First-principles data

At the r2SCAN+SOC level, the Va_Y⁰ defect in Y₂ScAs₂ [P4/mbm] (30-atom simulation cell, with respect to the elemental phases) (remark: doubtful: it includes the strain energy of another functional's geometry) shows a formation enthalpy of 2.2 eV. At the vdW-DF level, BaAu₂ [I4₁/amd] shows a density of electronic states g(E) within roughly 0.2 eV on either side of the Fermi level of 0.375 states/eV per atom. At the r2SCAN meta-GGA level, the WMn₂Al (110) surface [Fm3̄m] (4.1 Å thin film) (remark: doubtful: it includes the strain energy of another functional's geometry) shows a surface formation energy of 2.0 J m-2. At the WC level, the As_N defect (5-fold site) in Rb₂N₃I [P4/mbm] (site fraction 1/12) (remark: doubtful: it includes the strain energy of another functional's geometry) shows a substitutional energy of 1.8 eV.